Simulation summary

crystal	symmetry	case	theory	remark	result
Sr12PbBi5PtSc5O36	P1	(010) surface	r²SCAN	-	surface formation energy 1.12 J/m²
orthorhombic Rh2InPb3	Fmm2	(001) face, sites: 2	the study of adsorption in the RPA (on RPBE's orbitals and structures)	-	E_top − E_other for CO (RPA, most favorable other site) -0.07 eV
orthorhombic RbNaCu2O4	Pnma	-	r²SCAN	-	density ρ 3.84 g/cc; signed distance to the hull of all other phases (positive above) 38 meV per atom; energy of cohesion 3.73 eV/atom
Th2Ge3Te	Ama2	-	r²SCAN	-	signed distance to the hull of all other phases (positive above) 9 meV per atom; density of states at the Fermi level 0.16 per eV per atom
orthorhombic ZnBeSe2	Pmc2_1	-	the study of doping limits (r2SCAN, against HSE06's band edges)	-	p-type doping limit above the VBM -0.76 eV; CBM energy minus n-type Fermi-level pinning energy 0.93 eV
triclinic Zn11SnTe8Se4	P1	-	r²SCAN	-	cell volume per atom 27.4 A^3/atom
tetragonal Bi3O2S3	I4/mmm	-	HSE	-	computed E_g^dir 0.87 eV
KNi8Be4P3	P4/mmm	-	r²SCAN	-	shear modulus 53 GPa; modulus of elasticity in tension 135 GPa
rhombohedral Na2Ba3Sr3Ca2B6N12	R-3m	(01-12) face	r²SCAN	-	surface formation energy 0.90 J/m²
double perovskite La2MgGeO6	-	-	r2SCAN+U	-	net spin moment 0.00 Bohr magnetons per atom
orthorhombic stannic oxide (SnO2)	Pbcn	-	r²SCAN	-	weighted surface energy of the Wulff shape 1.52 J/m²; dominant facet family's share of the equilibrium crystal shape (ECS) area 40 %; flatness of the equilibrium crystal shape 1.03; elongation of the equilibrium crystal shape 1.15; sphericity (Wulff construction) 0.94; nanoparticle formation energy (size 5 nm) -1.704 eV/atom
monoclinic AgAu2Sc3O6	C2/m	-	HSE	-	computed E_gap 3.18 eV
monoclinic LuTiO3	Cc	(010) face	r²SCAN	on (010), N next to Ti, H to O	energy of dissociatively adsorbed NH3 with adjacent fragments, using the r²SCAN functional -0.91 eV
trigonal CsAl3Si2F18	P3m1	-	r²SCAN	-	density ρ 3.06 g/cc; signed distance to the hull of all other phases (positive above) 62 meV per atom; energy of cohesion 5.10 eV/atom
HfW2C2	R-3m	-	r²SCAN	-	computed E_gap 0.00 eV
monoclinic Ti3MoGe4Sb4	C2/m	-	r²SCAN	-	net spin moment 0.00 Bohr magnetons per atom